DFT results

Sc2Hf2Co3 in R-3m was studied in DFT (PBEsol) (remark: without LO-TO splitting), where its top optical phonon equals 262 cm⁻¹.

Within PET-MAD-S 1.6 (machine-learned potential), CuScBaSe₃ in P2₁/m (remark: without LO-TO splitting) is found to have a top optical phonon of 259 cm⁻¹.

Bi₃TeSe₃ in P2₁/m was studied in MACE-MPA-0 (machine-learned potential) (remark: doubtful: it relaxed to a cell whose proportions differ from the given one's by over 8%; without LO-TO splitting), where its top optical phonon equals 169 cm⁻¹.

Within MACE-MPA-0 (machine-learned potential), Sc₅SiS₄ in I4/m (remark: without LO-TO splitting) is found to have a top optical phonon of 358 cm⁻¹.